First-principles data

Crystal  Symmetry  System  Functional  Remark  Result
the gas-phase ion-pair formation e⁻ + Ge(NH2)(dmamp) → Ge(NH2)⁻ + dmamp⁺ (rearranged) + e⁻  -  dmamp: 1-dimethylamino-2-methyl-2-propoxo  r²SCAN-D4//ωB97X-D3(BJ)  not checked against measurements  0 K thermochemical threshold energy 8.47 eV
diamond cubic Si  Fd-3m  Pt on Si's site next to Sb on Si's site, net spin 0 μB at charge +1 and 1 μB at charge 0  DD-r²SCAN  from an extrapolated curve; such barriers missed their lab check, and real ones can be far lower  classical electron-capture energy barrier from the crossing of the configuration-coordinate curves, initial charge +1 0.50 eV; classical activation energy for hole capture at charge 0, from the CC diagram 0.25 eV
amorphous In-Ga oxide (In:Ga = 1:1)  -  O atom (bonded to 3 In and 1 Ga; 3.70 Å from the defect) at an O vacancy (charge 0; the missing O was bonded to 3 In and 1 Ga; nearest metals In at 1.6 Å, In at 2.0 Å, Ga at 2.4 Å, In at 2.4 Å and In at 3.7 Å)  HSE06 on r²SCAN geometries  such values missed their lab check; a learned potential made the glass; the sign means little, as η is near 1  oxygen-17 quadrupolar coupling C_Q 2.46 MHz
amorphous ternary oxide containing indium and zinc in a mole ratio of 1 to 5  -  H atom (neighbours Zn at 1.59 Å (which has 3 O), Zn at 1.89 Å (4 O); nearest O at 2.44 and 2.64 Å) at an O vacancy with one H 3.5 Å away (charge -1; as H on metal; the missing O was bonded to 1 In and 3 Zn; the metals nearest to the vacant site are In at 1.6 Å, Zn at 1.9 Å, Zn at 2.6 Å, Zn at 2.6 Å and Zn at 3.0 Å)  r2SCAN meta-GGA  such values missed their lab check, which had only other elements; a learned potential made the glass; metals trap two of the electrons, and in HSE06 such forms are almost never as stable as charge +1; includes a lasting rearrangement of the glass  quadrupolar coupling C_Q(²H) 0.081 MHz; asymmetry ηQ of the quadrupole coupling tensor 0.01
O interstitial in amorphous InGaZnO₄ (cooling rate 3 K/ps)  -  at a site where it rests at charge 0 as a peroxide ion, with O bonded to Zn at 2.08 Å, Ga at 2.20 Å, Zn at 2.21 Å, and O bonded to Ga at 1.93 Å, In at 2.20 Å  HSE06 hybrid DFT  a learned potential made the glass; not checked against measurements, and a related check on crystals missed; a single hole may be bound too weakly; one site in one model; includes a lasting rearrangement of the glass  Ec − ε(-1/-2) 1.39 eV; ε(-1/-2) − Ev 1.10 eV
Mo(110) with O occupying threefold hollows at half-monolayer coverage, (2×1)  -  band of the symmetric N-H stretch of NH2 bonded to Mo and N (one mode per cell) at the reacting site after the step N2H4 → NHNH2* + H* (N2H4 dissociates at a bond to H), supercell cross-section 1.1 nm²  DFT (PBEsol)  not checked against measurements; the product may have lower forms  IR intensity per cell with the field normal to the surface 1.1 km/mol
monoclinic hafnium oxide  No. 14  Ta-Lu pair (Ta_Hf–Lu_Hf), defect charge of 0  r2SCAN meta-GGA  -  Bader charge on a single O atom at 0.6 Å from the defect centre -1.24 e; 2-atom average of the O net atomic charge (Bader) at 2.4 Å from the defect center -1.31 e; Bader charge on a single O atom at 2.5 Å from the defect centre -1.31 e; Bader charge on a single O atom at 2.8 Å from the defect centre -1.26 e; net Bader charge of one oxygen atom located 2.9 Å from the center of the defect, for the lower-valued of 2 kinds of site there -1.35 e; O QTAIM charge (single atom, 2.9 Å from the defect centre, higher-valued of 2 site types there) -1.27 e
cubic Y2O3  Ia-3  Ti on Y's site, on the Y site with 6 O neighbours at a mean 2.28 Å, net spin 0 μB at charge +1 and 1 μB at charge 0  r2SCAN meta-GGA  the host also self-traps holes; such energies were too low in their lab check  photon energy of vertical emission on hole capture at charge 0, if radiative 2.13 eV; vertical photoionisation energy for hole release from charge state +1 4.36 eV
shorted capacitor of polar (Pca21) Hf0.5Zr0.5O2 (001) on Ti-ended TiN(111) and under Al(111)  -  8 cation planes thick, ordered alloy, rock-salt TiN and fcc Al strained to fit the film, abrupt single-domain model, polarization counted from cubic fluorite  TASK on r²SCAN+rVV10 geometries  not checked against measurements; the top electrode is strained by up to 6.9%; an electrode reconstructed  shift in the average of the top and bottom electron barriers on switching the polarization from down to up 0.68 eV
near-interface Si dangling bond with three Si back-bonds at SiO₂/Si(001) in model 3  -  0.8 Å into the Si from interface 2, total charge 0, reaction: Si• + H2O → Si-OH + H  LC-ωPBE  one path at one site in one model; the bonds that change differ from those named; the released atom ends up bonded, not free; the products have a lower arrangement; not checked against measurements  FS energy referenced to the separated reactants, neutral dangling bond and gas-phase H₂O 0.33 eV
amorphous ternary oxide containing indium and zinc in a mole ratio of 2 to 1  -  O atom (bonded to 1 In and 3 Zn; 3.62 Å from the defect) at an O vacancy (charge 0; the missing O was bonded to 3 In and 1 Zn; nearest metals In at 1.7 Å, In at 2.2 Å, Zn at 2.3 Å, In at 2.7 Å and Zn at 3.4 Å)  HSE06 on r²SCAN geometries  such values missed their lab check; a learned potential made the glass; it may ionize in a larger cell  oxygen-17 quadrupolar coupling C_Q 1.55 MHz
gaseous NiBr  -  name: nickel monobromide  G0W0@ωB97X-D3(BJ)//ωB97X-D3(BJ)  not checked against measurements  binding energy of the occupied level numbered 13 from the HOMO, degenerate sets counted once 22.6 eV
amorphous In-Ga-Zn-O (In:Ga:Zn = 1:1:2)  -  90 O atoms, non-defective cell, melt-quench realization 7  r2SCAN meta-GGA  such values missed their lab check; a learned potential made the glass  absolute oxygen-17 quadrupolar coupling C_Q averaged over all oxygen atoms 3.54 MHz; mean oxygen-17 quadrupolar coupling magnitude C_Q for the 40 atoms with 3 metal nearest neighbours 4.83 MHz; mean oxygen-17 quadrupolar coupling magnitude C_Q for the 49 atoms with 4 metal nearest neighbours 2.48 MHz
amorphous In-Ga-Zn-O (In:Ga:Zn = 2:3:1)  -  In atom (bonded to 6 O at 2.13 to 2.42 Å), non-defective cell, melt-quench realization 5  r2SCAN meta-GGA  such values missed their lab check, which had only other elements; a learned potential made the glass  ¹¹⁵In NMR quadrupolar coupling parameter C_Q -102 MHz; asymmetry ηQ of the quadrupole coupling tensor 0.21
aluminum nitride (AlN)  -  Zr-Ca pair (Zr_Al–Ca_Al), charge -1, spin 1/2, about Cs symmetry, nucleus: N with 2 Al at 1.81 Å, 1 Zr at 2.09 Å and 1 Ca at 2.21 Å, 2.09 Å from the atom with the most spin  HSE06 hybrid DFT  -  ¹⁴N principal hyperfine coupling constant (smallest in magnitude) 2.61 MHz; principal component of A(¹⁴N) with the second-largest magnitude -2.65 MHz; A(¹⁴N) principal value (largest in magnitude) -2.81 MHz; part of the ¹⁴N hyperfine constant a_iso due to core-electron spin polarization -1.07 MHz
CO-precovered (3.6 nm⁻²), Si-terminated CoSi₂(111) with adsorbed SiH₃SiH₂SiH₂  -  cell cross-section 1.12 nm^2  rev-vdW-DF2  -  sum of net atomic Bader charges over the adsorbate -0.03 e; work function change upon adsorption, ΔΦ -0.43 eV; wavenumber of the stiffest harmonic adsorbate mode 2165 cm^-1